According to vdW-DF3-opt2, Pt2CaGeSi(100) (space group P4/nmm, No. 129) (8.5 Å slab) (remark: doubtful: it includes the strain energy of another functional's geometry) has a surface energy γ of 1.12 J/m2.
At the DFT (PBEsol) level, SiN2(110) (space group Pa-3, No. 205) (4.7 Å slab) shows a surface energy γ of 4.63 J/m2.
According to hybrid DFT (HSE06), AlPt3Fe2(010) (space group Cmmm, No. 65) (5.8 Å slab) (remark: doubtful: it includes the strain energy of another functional's geometry) has a surface energy γ of 1.88 J/m2.
According to mBEEF, YMg2(001) (space group I4_1/amd, No. 141) (6.9 Å slab) (remark: doubtful: it includes the strain energy of another functional's geometry) has a surface energy γ of 0.80 J/m2.
At the SevenNet-0 (machine-learned potential) level, the (11-20) surface of Co2NiCu (space group P3m1) (6.2 Å film) shows a surface energy γ of 2.01 J/m2.
According to HSEsol, CuNb2CS2(11-20) (space group P3m1, No. 156) (10.0 Å slab) (remark: doubtful: it includes the strain energy of another functional's geometry) has a surface energy γ of 1.65 J/m2.
According to hybrid DFT (HSE06), CuYAs2(100) (space group I4/mmm, No. 139) (9.6 Å slab) (remark: doubtful: it includes the strain energy of another functional's geometry) has a surface energy γ of 1.29 J/m2.
According to BLYP, the (110) surface of SrHfPd2 (space group P4/mmm) (7.2 Å film) (remark: doubtful: it includes the strain energy of another functional's geometry) has a surface energy γ of 0.47 J/m2.
According to r²SCAN-L, GaVHf(100) (space group P4/nmm, No. 129) (9.2 Å slab) (remark: doubtful: it includes the strain energy of another functional's geometry) has a surface energy γ of 2.29 J/m2.
According to PET-OMat-S (machine-learned potential), AlInSc2N4(110) (space group P4mm, No. 99) (6.7 Å slab) has a surface energy γ of 0.81 J/m2.
At the HISS level, Cu2AgSrSb2(10-10) (space group P-3m1, No. 164) (7.6 Å slab) (remark: doubtful: it includes the strain energy of another functional's geometry) shows a surface energy γ of 0.73 J/m2.
At the MACE-MPA-0 (machine-learned potential) level, Fe4MoV5(110) (space group P4/mmm, No. 123) (8.2 Å slab) shows a surface energy γ of 2.42 J/m2.
According to PET-OMAD-S (machine-learned potential), AlGaN2(100) (space group Pna2_1, No. 33) (8.2 Å slab) has a surface energy γ of 1.96 J/m2.
According to DFT (PBEsol), hexagonal BiK3(0001) (space group P6_3/mmc, No. 194) (16.3 Å slab) has a surface energy γ of 0.19 J/m2.
At the hybrid DFT (HSE06) level, PdCo2Ti2(101) (space group P4/mbm, No. 127) (7.9 Å slab) (remark: doubtful: it includes the strain energy of another functional's geometry) shows a surface energy γ of 2.35 J/m2.
At the DFT (r2SCAN) level, InMo4GeC2(11-20) (space group P-6m2, No. 187) (7.8 Å slab) shows a surface energy γ of 2.10 J/m2.
At the hybrid DFT (HSE06) level, the (001) surface of Ru2CoAl2 (space group I4/mmm) (14.0 Å film) (remark: doubtful: it includes the strain energy of another functional's geometry) shows a surface energy γ of 1.27 J/m2.
At the hybrid DFT (HSE06) level, the (110) surface of SrCaHgAs2 (space group Cmc21) (12.7 Å film) shows a surface energy γ of 0.85 J/m2.
At the hybrid DFT (HSE06) level, CaSrSi(110) (space group F-43m, No. 216) (12.9 Å slab) shows a surface energy γ of 0.66 J/m2.
At the BEEF-vdW level, NiCo3Ir(11-20) (space group R3m, No. 160) (7.7 Å slab) (remark: doubtful: it includes the strain energy of another functional's geometry) shows a surface energy γ of 2.33 J/m2.
At the PET-OMat-S (machine-learned potential) level, PbCdCa(10-10) (space group P-62m, No. 189) (6.7 Å slab) shows a surface energy γ of 0.66 J/m2.
According to DFT (PBEsol), NiIr2(001) (space group I4/mmm, No. 139) (21.6 Å slab) has a surface energy γ of 3.39 J/m2.
At the hybrid DFT (HSE06) level, Pt2Nb3Ti4(10-10) (space group P-3m1, No. 164) (7.7 Å slab) (remark: doubtful: it includes the strain energy of another functional's geometry) shows a surface energy γ of 2.60 J/m2.
According to DFT (r2SCAN), Al6Ni5Pt(010) (space group Cmmm, No. 65) (18.5 Å slab) has a surface energy γ of 1.76 J/m2.
According to DFT (PBEsol), TiSc4N5(110) (space group I4/mmm, No. 139) (4.4 Å slab) has a surface energy γ of 1.38 J/m2.
At the SevenNet-0 (machine-learned potential) level, the (100) surface of In3PAs2 (space group Imm2) (6.4 Å film) shows a surface energy γ of 0.45 J/m2.
According to DFT (r2SCAN), the (010) surface of ScBi2AlO6 (space group P21/c) (11.2 Å film) has a surface energy γ of 1.00 J/m2.
At the DFT (PBEsol) level, Cu3TlSe2(100) (space group C2/m, No. 12) (13.8 Å slab) shows a surface energy γ of 0.49 J/m2.
According to Stillinger-Weber (force field), the (010) surface of Hg3STe2 (space group Imm2) (13.4 Å film) has a surface energy γ of 0.45 J/m2.
At the r²SCAN+rVV10 level, SnNiMn(11-20) (space group P6_3/mmc, No. 194) (6.5 Å slab) shows a surface energy γ of 1.44 J/m2.
According to DFT (r2SCAN), CuHfSc(110) (space group I4mm, No. 107) (8.9 Å slab) has a surface energy γ of 1.45 J/m2.
According to DFT (PBEsol), the (110) surface of Zr2AuAg (space group P4/mmm) (6.5 Å film) has a surface energy γ of 1.54 J/m2.